We ran LDA on Mg2NiTe3 (P6_322) (remark: not the ground state; doubtful: it includes the strain energy of another functional's geometry) and found that its ΔE_mix vs. P63/mmc MgTe and P63/mmc NiTe is 210.9 meV atom⁻¹.